Crystal & Space group & Case & Functional & Result \\
\hline
HfCo$_4$As$_2$ & Pmn2$_1$, #31 & - & DFT-PBE & a-axis length 3.706 angstrom; length of lattice vector b 7.052 angstrom; cell parameter along the c axis 7.049 angstrom \\
WN & P6$_3$mc, #186 & -1.2% biaxial strain parallel to (0001) & DFT (LDA) & calculated E$_{gap}$ 0.0 eV \\